Computed values

Formula, Symmetry, Functional, Result
La2BiInO7, Imma, r2SCAN, unsigned quadrupole coupling constant (QCC) of In 199 MHz; highest zero-field quadrupole resonance frequency of the In nuclei 31.1 MHz
beta-ReCl4, -, r2SCAN+rVV10, ⟨μ_spin(Re)⟩ including induced moments 2 μB
TlCoCrCl6, C2, r2SCAN+U+rVV10, electron effective mass m_e* along the c direction 2.4 m₀; electron effective mass along a 3.6 m₀; electron effective mass along [010] 4.6 m₀
Fr2RbYF6, Fm-3m, HSE06, calculated smallest direct gap 8.10 eV; calculated band gap including spin-orbit coupling 7.99 eV; calculated minimum direct band gap with spin-orbit coupling 7.99 eV